Simulation summary

When the reaction NH3 → NH2* + H* (dissociative adsorption) on bare RuO₂(110) facet (1.18 nm² cell) is calculated with r2SCAN+rVV10 (remark: r2SCAN+rVV10's magnetism here may be an artefact), the transition-state Bader charge of the reacting Ru atom is 1.81 e, the transition-state Bader charge of the reacting O atom is -1.04 e, the transition-state Bader charge of the reacting N atom is -1.11 e and the transition-state Bader charge of the reacting H atom is 0.59 e.